First-principles data

Within DFT-PBEsol, Br atom adsorption on the (111) surface of Cu (Fm-3m) (unreconstructed (557) slab with close-packed, square-faceted steps and 12.4 Å terraces, 1 Br per 7.6 Å of step length, occupying a 3-fold hcp hollow at the step with 2 step-edge and 1 terrace Cu neighbors) (remark: not checked against measurements) is found to have a relative energy ΔE with respect to the most favorable terrace site of -0.27 eV.